Calculated properties

* hydroxylated (101) face of α-cristobalite SiO2 with 4.9 OH nm⁻² present as single silanols, band of the O-H stretch of weakly hydrogen-bonded OH bonded to Si (one mode per cell) at the reacting site before the step O-SiMe3* + MgCp2 → O-Mg(C5H5)* + Si(C5H5)Me3 (earlier: SiMe3(NMe2) binds at O-H and loses NMe2 as HNMe2), 1.6 nm² per periodic cell: PBEsol (remark: not checked against measurements; rough, from few k-points) IR intensity per cell summed over both in-plane directions 420 km/mol